DFT results

r²SCAN predicts that ZnB6N6 (Cm, #8) has a mass per unit volume of 2.41 g/cm3, an energy relative to competing phases of 76 meV per atom, a cohesive energy Ec of 6.38 eV per atom and a total density of states (TDOS) at EF of 0.03 per eV per atom.